First-principles data

| compound | symmetry | functional | remark | result |
|---|---|---|---|---|
| MoW₂Se₃Te₃ | P3m1, #156 | r²SCAN | - | DOS within ~0.2 eV of E_F 0.337 states/eV per atom |
| D022 VNi₃ | - | GGA-PBEsol | - | DOS within ~0.2 eV of E_F 0.659 states/eV per atom; Fermi velocity averaged over the Fermi surface 2.751 10⁵ m/s |
| FeIr₄Mg₃ | P4/mmm, #123 | r²SCAN+SOC | - | DOS within ~0.2 eV of E_F 0.646 states/eV per atom; max. atomic spin moment m_s 3.262 μ_B; maximum magnitude of the site-projected orbital moment 0.110 μ_B |
| TiFeGa | I4mm | rSCAN | doubtful | DOS within ~0.2 eV of E_F 0.353 states/eV per atom; Fermi velocity averaged over the Fermi surface 3.003 10⁵ m/s; spin polarization around the Fermi energy 10.81 %; max. atomic spin moment m_s 2.063 μ_B |